First-principles data

free-standing (-111) slab of monoclinic (P21/c) ZrO₂ with 6 cation layers, each face with 2 H₂O taken up, 1 Sr-for-Zr substitution plus 1 O vacancy per 44 Å² cell, subsurface dopants in the second cation layer; r2SCAN on r2SCAN+rVV10 geometries (remark: the same calculation in r2SCAN+rVV10 missed its lab check); segregation energy from the film's middle (negative if favorable): -0.181 eV per Sr